r2SCAN on r2SCAN+rVV10 geometries run on pristine Mo(110), surface Mo atom (bonded to 10 Mo, and to O of the adsorbate; level with the adsorbate-free surface's top heavy atom; one of 3 alike) beside intact adsorbed OH, adsorbed at an areal density of 0.89/nm² finished: Bader charge of Mo (ground state) = 0.15 e, Bader charge of Mo (with the core hole, counting its charge) = -0.26 e, range of the initial-state Mo 3d5/2 shifts over the like atoms (highest less lowest) = 0.10 eV